Calculated properties

According to HSE06, Mg2Zn2TeS3 [Cm] has an E_form of -1.10 eV atom⁻¹.
According to HSE12, La2NiIr [Cm] has a DOS within ~0.4 eV of E_F of 0.684 states/eV per atom, a frequency of the highest optical mode at Γ in the computed cell of 265.9 cm^-1 and a LaIr–LaNi mixing energy (R-3m endmembers as reference) of -27.96 meV per atom.